DFT results

Task: estimate the r²SCAN+rVV10 result for the reaction Ge-Se + HBr → Ge-Br + H-Se of one molecule with one Ge-Se bond in amorphous-phase GeSe₂ (in the absence of the molecule, at one typical unreacted 2.65 Å bond, where the Ge to be attacked has 3 Se ligands and the leaving Se binds 3 Ge at 97° and 105° to that bond) (remark: a learned potential made the glass).
Answer: QTAIM charge of the attacked Ge center 0.66 e and leaving Se Bader charge -0.54 e

Q: What does r²SCAN+rVV10 give for the reaction Ge-O + HBr → Ge-Br + H-O of one molecule with one Ge-O bond in amorphous-phase GeO₂ (one typical scissile bond of 1.76 Å in the bare host, first coordination shell of the Ge to be attacked: 4 O, of the leaving O: 2 Ge subtending 116°) (remark: a learned potential made the glass)?
A: The QTAIM charge of the attacked Ge center is 2.49 e and the leaving O Bader charge is -1.23 e.

Task: estimate the r²SCAN+rVV10 result for the reaction Ge-S + HBr → Ge-Br + H-S of one molecule with one Ge-S bond in amorphous-phase GeS₂ (one 2.27 Å bond taken as typical, in a 82° Ge–S–Ge linkage with 4 S on the attacked Ge and 2 Ge on the leaving-group S, reactant state with the molecule nearby) (remark: a learned potential made the glass).
Answer: QTAIM charge of the attacked Ge center 1.38 e, leaving S Bader charge -0.72 e, Bader charge of the molecule-derived Br -0.28 e and net Bader charge on the transferring H 0.21 e

Task: estimate the r²SCAN+rVV10 result for the reaction Ge-Se + HF → Ge-F + H-Se of one molecule with one Ge-Se bond in amorphous GeSe (at one 2.55 Å bond picked for a low transition state, with the attacked Ge bonded to 2 Se, and the leaving Se to 2 Ge at an angle of 107° to the bond, before the molecule comes) (remark: a learned potential made the glass).
Answer: QTAIM charge of the attacked Ge center 0.72 e and leaving Se Bader charge -0.62 e